## W2Ru3Ni in Cm, -2.4% biaxial strain in the (100) plane
DFT-PBEsol results
near-Fermi-level density of states (DOS, window half-width ≈ 0.2 eV): 0.988 states/eV per atom
strain energy Es: 18.43 meV/atom
mean biaxial stress (tension positive): -8.102 GPa

## NbTiMoS6 in P3m1
MS-PBEl results
remark: doubtful: the average over energy may be far from the value at the Fermi level itself, and can even change the other way
near-Fermi-level density of states (DOS, window half-width ≈ 0.2 eV): 0.407 states/eV per atom

## trigonal Hf₂C in P-3m1
TPSS results
near-Fermi-level density of states (DOS, window half-width ≈ 0.2 eV): 0.683 states/eV per atom
average Fermi velocity: 3.326 10⁵ m/s

## orthorhombic Cu₃AlPt₂TaTi in Pmm2, ε_biax = -3% in the (001) plane
DFT (r2SCAN) results
near-Fermi-level density of states (DOS, window half-width ≈ 0.2 eV): 0.593 states/eV per atom
strain energy Es: 12.72 meV/atom
mean biaxial stress (tension positive): -4.880 GPa

## tetragonal SnBa₅ in P4/mmm, constrained to the Ba₅Ga lattice
hybrid DFT (HSE06) results
remark: doubtful
near-Fermi-level density of states (DOS, window half-width ≈ 0.2 eV): 1.076 states/eV per atom

## tetragonal WV₄ in I4/m
WC results
near-Fermi-level density of states (DOS, window half-width ≈ 0.2 eV): 1.401 states/eV per atom

## cubic Ru₇Ir in Fm-3m, [110]–[001] shear strain: +0.75%
DFT-PBEsol results
near-Fermi-level density of states (DOS, window half-width ≈ 0.2 eV): 0.979 states/eV per atom
strain energy Es: 0.667 meV/atom
shear stress τ: 2.091 GPa

## rhombohedral Si₂C₃ in R3m
r²SCAN+rVV10 results
near-Fermi-level density of states (DOS, window half-width ≈ 0.2 eV): 0.121 states/eV per atom

## YFe2GeP in I4mm, +2.4% uniaxial strain along [110], other dimensions held
DFT (LDA) results
near-Fermi-level density of states (DOS, window half-width ≈ 0.2 eV): 0.550 states/eV per atom

## La2Ni4Sb2CN in C2/m, +0.75% uniaxial strain along [010]
DFT (r2SCAN) results
near-Fermi-level density of states (DOS, window half-width ≈ 0.2 eV): 0.675 states/eV per atom
strain energy Es: 0.326 meV/atom
uniaxial normal stress (compression negative): 0.876 GPa

## rhombohedral AlRuBi₂O₆ in R-3m
rSCAN results
near-Fermi-level density of states (DOS, window half-width ≈ 0.2 eV): 0.289 states/eV per atom
spin polarisation near the Fermi level: -99.99 %
max. atomic spin moment ms: 0.786 Bohr magnetons

## fcc Fe in Fm-3m, -1.5% uniaxial strain along [110], other dimensions held
MS-B86bl results
near-Fermi-level density of states (DOS, window half-width ≈ 0.2 eV): 1.015 states/eV per atom
average Fermi velocity: 3.537 10⁵ m/s
spin polarisation near the Fermi level: -70.88 %
max. atomic spin moment ms: 2.683 Bohr magnetons
strain energy Es: 0.545 meV/atom
uniaxial normal stress (compression negative): -0.762 GPa
expt.: unstrained Fe (fcc, Fm-3m): ordered moment = 0.7 μB (for Fe, metastable fcc phase)